First-principles data

[WC] Ti3GeO8 [No. 156] (remark: doubtful: the cell and its end members may not have kept one structure): energy of mixing ΔE_mix (reference states: TiO2 and GeO2, both in space group P63/mmc) = -38.74 meV atom⁻¹
[optB88-vdW] TiGe3O8 [No. 156] (remark: doubtful: it includes the strain energy of another functional's geometry): energy of mixing ΔE_mix (reference states: TiO2 and GeO2, both in space group P63/mmc) = -26.30 meV atom⁻¹